According to GGA-PBEsol, YSc2Pd4Zn (space group R-3m) has a single-crystal elastic constant C33 of 103.9 GPa, a single-crystal elastic constant C44 of 17.32 GPa, a νH of 0.396, a longitudinal sound velocity vl (polycrystalline) of 4.079 km s⁻¹, a transverse elastic wave velocity in the polycrystal of 1.694 km s⁻¹ and a Debye temperature (elastic) of 219.9 K.